At the r2SCAN+rVV10 level, the reaction Hf* + 4 F* + 2 Hhfac(g) → Hf vacancy + HfF2(hfac)2(g) + 2 HF(g) at a top Hf atom (originally bonded to 6 F) on (100) surface of HfF$_4$ (A = 1.52 nm² per surface cell) (remark: this method missed its lab check on which materials etch) shows an energy of the overall reaction per atom removed of 3.12 eV.

At the HSE06-D3(BJ)//r2SCAN+rVV10 level, the reaction Zr* + 4 F* + 2 Si(CH3)3(OCH3)(g) → Zr vacancy + ZrF2(OCH3)2(g) + 2 SiF(CH3)3(g) at a top Zr atom (originally bonded to 6 F) on β-ZrF4(-111) (1.80 nm² cell) (remark: r2SCAN+rVV10 missed its lab check on which materials etch) shows an energy of the overall reaction per atom removed of 2.13 eV.

According to HSE06-D3(BJ)//r2SCAN+rVV10, the reaction Al* + 3 F* + SiI4(g) → AlF2I(g) + SiFI3(g) at the added Al atom (originally bonded to 5 F) on α-AlF3(01-12) with one added AlF3 unit (1.92 nm² cell) (remark: r2SCAN+rVV10 missed its lab check on which materials etch) has an energy of the overall reaction per atom removed of 3.03 eV.

At the HSE06-D3(BJ)//r2SCAN+rVV10 level, the reaction Al* + 3 F* + 2 H2(g) → Al vacancy + AlH2F(g) + 2 HF(g) at a top Al atom (originally bonded to 3 F and 3 O) on fluorinated (0001)-oriented alpha-phase Al$_2$O$_3$, fluorine areal density 10.2×10¹⁴ cm⁻² (restructured surface, 1.37 nm² supercell) (remark: r2SCAN+rVV10 missed its lab check on which materials etch; the starting site has a lower form; the surface has many rebuilt forms, and lower ones may exist) shows an energy of the overall reaction per atom removed of 7.65 eV.

At the HSE06-D3(BJ)//r2SCAN+rVV10 level, the etch reaction LaF3(s) + 2 C2H6(g) → LaF(C2H5)2(g) + 2 HF(g) of bulk crystalline LaF$_3$ (P-3c1) (remark: only r2SCAN+rVV10 has a lab check's verdict) shows an energy of the overall reaction per atom removed of 9.77 eV.

At the ωB97M-V//r2SCAN+rVV10 level, the reaction Hf* + 4 F* + 2 Hacac(g) → Hf vacancy + HfF2(acac)2(g) + 2 HF(g) at a top Hf atom (originally bonded to 6 F) on non-crystalline HfF$_4$ (A = 1.39 nm² per surface cell) (remark: r2SCAN+rVV10 missed its lab check on which materials etch; one site of one small amorphous model) shows an energy of the overall reaction per atom removed of 2.30 eV.